DFT results

[PBEsol] AlInTi4C2 in P-6m2, sulfur at the carbon position (S_C), 1 in 8: mean density of states in a window of roughly ±0.4 eV centred on EF = 0.425 states/eV per atom
[LDA] Al2PSb(010) surface in Cm, 6.2 Å film (remark: doubtful: it includes the strain energy of another functional's geometry): γ_surf = 0.9 J/m^2
[LDA] Sb3As in R3m: largest normal-mode wavenumber at the simulation cell's Brillouin-zone center = 181.8 1/cm
[LDA] Al2Zn3Pt3 in Pm, silicon at the aluminum position (Si_Al) (12-fold site), 1 in 8: mean density of states in a window of roughly ±0.4 eV centred on EF = 0.284 states/eV per atom
[PBE] SnSi5Ge5C in Pm, aluminum at the silicon position (Al_Si) (site 1 of 5), 1 in 10 (remark: doubtful: it includes the strain energy of another functional's geometry): ΔE_sub = -1.1 eV
[r2SCAN] LaRbS2 in R-3m, lutetium at the lanthanum position (Lu_La), 1 in 7: ΔE_sub = 0.5 eV
[optB86b-vdW] BiSbSe3 in R3m, 2D slab, 2 layers (remark: doubtful): electron affinity χ = 5.2 eV
[LDA] Ni2SbTe2 in P6_3/mmc, 2D slab, 1 layer: cleaving energy = 0.4 J/m^2
[PBEsol] W2Nb(10-10) surface in P-3m1, 11.7 Å film: workfunction = 4.3 eV
[SCAN] Mo2S3Se in Cm, 2D slab, 1 layer (remark: doubtful): electron affinity χ = 4.4 eV
[optB88-vdW] 1T-HfS2 in P-3m1, sheet, 2 layers: electron affinity χ = 5.4 eV
[PBEsol] Heusler InCu2Lu in Fm-3m: mean density of states in a window of roughly ±0.4 eV centred on EF = 0.331 states/eV per atom
[PBE] Zn3InAlO6 in R3m, Ga substituting for Zn (site 1 of 3), 1 in 12 (remark: doubtful: it includes the strain energy of another functional's geometry): ΔE_sub = -0.2 eV
[PBEsol] β1-NiZn in P4/mmm, (110) surface, 3.8 Å film: workfunction = 4.5 eV
[optB88-vdW] Al3GaSb3As in Amm2 (remark: doubtful: it includes the strain energy of another functional's geometry): E_f = -0.3 eV per atom
[PBE] B1 magnesium selenide, phosphorus at the selenium position (P_Se), 1 in 27: total spin moment ms of the cell = 0.995 μ_B, maximum spin magnetic moment on a single atom = 0.251 μ_B